Simulation summary

| crystal | theory | remark | activation energy (Ea) relative to the adsorbed reactant state [eV] | transition-state level on the energy profile, with the gas-phase reactant as zero [eV] |
|---|---|---|---|---|
| cleavage of fluorine from surface-bound CH3F, with CH3 and F both staying adsorbed, on CoSi2(111) terminated by silicon | rev-vdW-DF2 | this method missed its lab check; only an estimate, as no saddle converged | 0.47 | 0.28 |